First-principles data

Task: estimate the DFT-r2SCAN result for orthorhombic LaYCoCu in Amm2.
Answer: unscreened plasma energy of free electrons 3.40 eV, least unscreened plasma energy over polarisations 2.61 eV, lowest plasmon 6.67 eV, plasmonic quality −ε1/ε2 at 633 nm 0.17, sunlight absorbed by an opaque piece 41 % and daylight through a 10 nm film 28 %

Task: estimate the DFT-r2SCAN result for hexagonal YAuZn in P-62m.
Answer: unscreened plasma energy of free electrons 4.21 eV, least unscreened plasma energy over polarisations 3.54 eV, sunlight absorbed by an opaque piece 38 %, daylight through a 10 nm film 22 % and mean interband ε2 from 800 to 2500 nm 34

Task: estimate the DFT-r2SCAN result for PdAu3Bi4 in Pmm2.
Answer: unscreened plasma energy of free electrons 6.75 eV, least unscreened plasma energy over polarisations 5.35 eV, lowest plasmon 10.83 eV, plasmonic quality −ε1/ε2 at 633 nm 0.69, sunlight absorbed by an opaque piece 27 % and daylight through a 10 nm film 20 %

Q: What does DFT-r2SCAN give for orthorhombic CaYAu2In4 in Amm2?
A: The unscreened plasma energy of free electrons is 3.55 eV, the least unscreened plasma energy over polarisations is 3.20 eV, the lowest plasmon is 11.73 eV, the plasmonic quality −ε1/ε2 at 633 nm is 0.08, the sunlight absorbed by an opaque piece is 40 % and the daylight through a 10 nm film is 17 %.

Q: What does DFT-r2SCAN give for orthorhombic Ti4AgIn in Cmmm?
A: The unscreened plasma energy of free electrons is 3.28 eV, the lowest plasmon is 12.96 eV, the plasmonic quality −ε1/ε2 at 633 nm is 0.01, the sunlight absorbed by an opaque piece is 40 %, the daylight through a 10 nm film is 19 % and the width of hyperbolic range is 0.00 eV.

Q: What does DFT-r2SCAN give for La2MgIr2 in Immm?
A: The unscreened plasma energy of free electrons is 3.93 eV, the least unscreened plasma energy over polarisations is 3.69 eV, the lowest plasmon is 11.75 eV, the sunlight absorbed by an opaque piece is 48 %, the daylight through a 10 nm film is 29 % and the width of hyperbolic range is 0.00 eV.

Task: estimate the r2SCAN+rVV10 result for BaPtAs in P-6m2.
Answer: unscreened plasma energy of free electrons 4.44 eV, least unscreened plasma energy over polarisations 1.38 eV, lowest plasmon 12.07 eV, interband onset 0.58 eV, plasmonic quality −ε1/ε2 at 633 nm 0.72 and sunlight absorbed by an opaque piece 51 %

Q: What does DFT-r2SCAN give for orthorhombic Sc2Ir5Sn in Pbam?
A: The unscreened plasma energy of free electrons is 2.92 eV, the least unscreened plasma energy over polarisations is 2.40 eV, the lowest plasmon is 13.31 eV, the sunlight absorbed by an opaque piece is 43 %, the daylight through a 10 nm film is 14 % and the width of hyperbolic range is 0.00 eV.

Q: What does DFT-r2SCAN give for tetragonal BaSrZn in I4mm?
A: The unscreened plasma energy of free electrons is 3.18 eV, the least unscreened plasma energy over polarisations is 2.92 eV, the lowest plasmon is 8.23 eV, the plasmonic quality −ε1/ε2 at 633 nm is 0.74, the sunlight absorbed by an opaque piece is 40 % and the daylight through a 10 nm film is 48 %.

Task: estimate the DFT-r2SCAN result for orthorhombic PdGa3 in Cmcm.
Answer: unscreened plasma energy of free electrons 5.86 eV, least unscreened plasma energy over polarisations 5.26 eV, lowest plasmon 14.82 eV, plasmonic quality −ε1/ε2 at 633 nm 0.15, sunlight absorbed by an opaque piece 31 % and daylight through a 10 nm film 12 %

Task: estimate the DFT-r2SCAN result for CaIr3Sn7 in R-3c.
Answer: unscreened plasma energy of free electrons 2.71 eV, least unscreened plasma energy over polarisations 1.84 eV, lowest plasmon 15.39 eV, sunlight absorbed by an opaque piece 48 %, daylight through a 10 nm film 20 % and width of hyperbolic range 0.00 eV

Task: estimate the DFT-r2SCAN result for hexagonal La3IrPt2Zn3 in P-62m.
Answer: unscreened plasma energy of free electrons 3.37 eV, least unscreened plasma energy over polarisations 3.05 eV, lowest plasmon 12.90 eV, plasmonic quality −ε1/ε2 at 633 nm 0.57, sunlight absorbed by an opaque piece 40 % and daylight through a 10 nm film 40 %

Task: estimate the DFT-r2SCAN result for orthorhombic Mn4Co3Pt in Pmmm.
Answer: unscreened plasma energy of free electrons 4.57 eV, least unscreened plasma energy over polarisations 4.43 eV, lowest plasmon 14.14 eV, sunlight absorbed by an opaque piece 44 %, daylight through a 10 nm film 23 % and width of hyperbolic range 0.00 eV

Q: What does DFT-r2SCAN give for tetragonal Pd12Cu3Au in P4/mmm?
A: The unscreened plasma energy of free electrons is 5.90 eV, the least unscreened plasma energy over polarisations is 5.68 eV, the plasmonic quality −ε1/ε2 at 633 nm is 0.71, the sunlight absorbed by an opaque piece is 27 %, the daylight through a 10 nm film is 24 % and the width of hyperbolic range is 0.00 eV.

Task: estimate the DFT-r2SCAN result for Y6PtZn5 in Cmmm.
Answer: unscreened plasma energy of free electrons 3.25 eV, least unscreened plasma energy over polarisations 2.90 eV, lowest plasmon 12.46 eV, sunlight absorbed by an opaque piece 46 %, daylight through a 10 nm film 30 % and width of hyperbolic range 0.00 eV

Task: estimate the DFT-r2SCAN result for Sc3Rh2Au in P4/mmm.
Answer: unscreened plasma energy of free electrons 5.22 eV, least unscreened plasma energy over polarisations 4.73 eV, lowest plasmon 11.29 eV, plasmonic quality −ε1/ε2 at 633 nm 0.64, sunlight absorbed by an opaque piece 40 % and daylight through a 10 nm film 51 %

Task: estimate the DFT-r2SCAN result for tetragonal Y3Pt12Zn in P4/mmm.
Answer: unscreened plasma energy of free electrons 3.91 eV, least unscreened plasma energy over polarisations 2.67 eV, lowest plasmon 12.83 eV, sunlight absorbed by an opaque piece 41 %, daylight through a 10 nm film 13 % and width of hyperbolic range 0.00 eV

Task: estimate the DFT-r2SCAN result for tetragonal Ta2Nb2Rh in I4/mmm.
Answer: unscreened plasma energy of free electrons 4.84 eV, least unscreened plasma energy over polarisations 3.92 eV, lowest plasmon 21.33 eV, plasmonic quality −ε1/ε2 at 633 nm 0.51, sunlight absorbed by an opaque piece 32 % and daylight through a 10 nm film 18 %

Task: estimate the DFT-r2SCAN result for monoclinic Ag2Ga5Al5 in C2/m.
Answer: unscreened plasma energy of free electrons 7.10 eV, least unscreened plasma energy over polarisations 6.31 eV, lowest plasmon 13.43 eV, plasmonic quality −ε1/ε2 at 633 nm 1.7, sunlight absorbed by an opaque piece 13 % and daylight through a 10 nm film 9 %

Q: What does DFT-r2SCAN give for orthorhombic RhGa3 in Cmcm?
A: The unscreened plasma energy of free electrons is 4.40 eV, the least unscreened plasma energy over polarisations is 3.69 eV, the lowest plasmon is 15.41 eV, the sunlight absorbed by an opaque piece is 45 %, the daylight through a 10 nm film is 21 % and the width of hyperbolic range is 0.00 eV.

Task: estimate the DFT-r2SCAN result for tetragonal Zr2PtIn in P4/mmm.
Answer: unscreened plasma energy of free electrons 4.44 eV, least unscreened plasma energy over polarisations 4.02 eV, lowest plasmon 13.73 eV, sunlight absorbed by an opaque piece 43 %, daylight through a 10 nm film 29 % and width of hyperbolic range 0.00 eV

Task: estimate the DFT-r2SCAN result for trigonal Rh2Au3Zn4 in P-3m1.
Answer: unscreened plasma energy of free electrons 5.75 eV, least unscreened plasma energy over polarisations 4.29 eV, plasmonic quality −ε1/ε2 at 633 nm 0.54, sunlight absorbed by an opaque piece 38 %, daylight through a 10 nm film 36 % and width of hyperbolic range 0.00 eV

Q: What does DFT-r2SCAN give for tetragonal NiIr3Zn4 in I4/mmm?
A: The unscreened plasma energy of free electrons is 6.22 eV, the least unscreened plasma energy over polarisations is 5.55 eV, the lowest plasmon is 19.64 eV, the plasmonic quality −ε1/ε2 at 633 nm is 0.23, the sunlight absorbed by an opaque piece is 36 % and the daylight through a 10 nm film is 29 %.

Q: What does DFT-r2SCAN give for TiNi12Ge3 in P4/mmm?
A: The unscreened plasma energy of free electrons is 1.82 eV, the least unscreened plasma energy over polarisations is 1.54 eV, the lowest plasmon is 17.60 eV, the plasmonic quality −ε1/ε2 at 633 nm is 0.45, the sunlight absorbed by an opaque piece is 35 % and the daylight through a 10 nm film is 18 %.

Task: estimate the DFT-r2SCAN result for cubic NaPd3O4 in Pm-3n.
Answer: unscreened plasma energy of free electrons 2.90 eV, sunlight absorbed by an opaque piece 58 %, daylight through a 10 nm film 37 % and mean interband ε2 from 800 to 2500 nm 13

Q: What does DFT-r2SCAN give for cubic La3Cu4Al4 in I-43m?
A: The unscreened plasma energy of free electrons is 2.37 eV, the lowest plasmon is 11.88 eV, the sunlight absorbed by an opaque piece is 42 %, the daylight through a 10 nm film is 22 % and the mean interband ε2 from 800 to 2500 nm is 40.

Task: estimate the DFT-r2SCAN result for monoclinic Ni4CuN in C2/c.
Answer: unscreened plasma energy of free electrons 2.88 eV, least unscreened plasma energy over polarisations 2.44 eV, plasmonic quality −ε1/ε2 at 633 nm 0.21, sunlight absorbed by an opaque piece 40 %, daylight through a 10 nm film 26 % and width of hyperbolic range 0.00 eV

Task: estimate the DFT-r2SCAN result for monoclinic TbNi2B2 in C2/c.
Answer: unscreened plasma energy of free electrons 3.46 eV, least unscreened plasma energy over polarisations 2.67 eV, lowest plasmon 16.78 eV, plasmonic quality −ε1/ε2 at 633 nm 0.00, sunlight absorbed by an opaque piece 44 % and daylight through a 10 nm film 29 %

Task: estimate the DFT-r2SCAN result for orthorhombic La3Ru2Ga7 in Cmmm.
Answer: unscreened plasma energy of free electrons 2.27 eV, least unscreened plasma energy over polarisations 2.11 eV, lowest plasmon 13.22 eV, sunlight absorbed by an opaque piece 50 %, daylight through a 10 nm film 25 % and width of hyperbolic range 0.00 eV

Q: What does DFT-r2SCAN give for monoclinic Sc4GeSbSe2 in P2/m?
A: The unscreened plasma energy of free electrons is 3.57 eV, the least unscreened plasma energy over polarisations is 3.46 eV, the lowest plasmon is 17.18 eV, the sunlight absorbed by an opaque piece is 59 %, the daylight through a 10 nm film is 35 % and the width of hyperbolic range is 0.00 eV.

Q: What does DFT-r2SCAN give for orthorhombic La3Ni6Zn5 in Immm?
A: The unscreened plasma energy of free electrons is 3.11 eV, the least unscreened plasma energy over polarisations is 2.40 eV, the lowest plasmon is 12.91 eV, the plasmonic quality −ε1/ε2 at 633 nm is 0.11, the sunlight absorbed by an opaque piece is 39 % and the daylight through a 10 nm film is 22 %.

Q: What does DFT-r2SCAN give for monoclinic Sc5SeS5 in C2/m?
A: The unscreened plasma energy of free electrons is 3.98 eV, the least unscreened plasma energy over polarisations is 3.15 eV, the lowest plasmon is 1.89 eV, the width of clear window above plasmon is 0.00 eV, the sunlight absorbed by an opaque piece is 54 % and the daylight through a 10 nm film is 87 %.